Calculated properties

According to r2SCAN with spin–orbit coupling, FeNi6Pd (P4/mmm) has a magnetic anisotropy constant of -0.024 MJ/m³ and a magnetic anisotropy energy of -0.0019 meV per magnetic atom.

At the r2SCAN with spin–orbit coupling level, NiPd3 (P63/mmc, no. 194) shows a magnetic anisotropy constant of 1.03 MJ/m³, a magnetic anisotropy energy of 0.37 meV per magnetic atom, a magnetic anisotropy field of 6.3 T, a magnetic hardness parameter of 2.75 and a bound on the energy product of 34 kJ/m³.

At the r2SCAN with spin–orbit coupling level, FeNi2Au (Pmmm) shows a magnetic anisotropy constant of 0.57 MJ/m³, a magnetic anisotropy energy of 0.061 meV per magnetic atom, a magnetic anisotropy field of 1.4 T, a magnetic hardness parameter of 0.82 and a bound on the energy product of 214 kJ/m³.

According to r2SCAN with spin–orbit coupling, Mn5Pd4Au (P4/mmm, no. 123) has a magnetic anisotropy constant of -0.45 MJ/m³ and a magnetic anisotropy energy of -0.084 meV per magnetic atom.

At the r2SCAN with spin–orbit coupling level, Cs2CrAs2 (Ibam, no. 72) shows a magnetic anisotropy constant of 0.13 MJ/m³ and a magnetic anisotropy energy of 0.14 meV per magnetic atom.

At the r2SCAN with spin–orbit coupling level, NbFeGa (P-62m) shows a magnetic anisotropy constant of -0.54 MJ/m³ and a magnetic anisotropy energy of -0.15 meV per magnetic atom.

At the r2SCAN with spin–orbit coupling level, RbEu2Br5 (I4/mcm, no. 140) shows a magnetic anisotropy constant of 0.93 MJ/m³, a magnetic anisotropy energy of 0.72 meV per magnetic atom, a magnetic anisotropy field of 3.6 T, a magnetic hardness parameter of 1.65 and a bound on the energy product of 85 kJ/m³.

At the r2SCAN with spin–orbit coupling level, CoNi2 (Immm, no. 71) shows a magnetic anisotropy constant of 0.91 MJ/m³, a magnetic anisotropy energy of 0.060 meV per magnetic atom, a magnetic anisotropy field of 1.9 T, a magnetic hardness parameter of 0.90 and a bound on the energy product of 279 kJ/m³.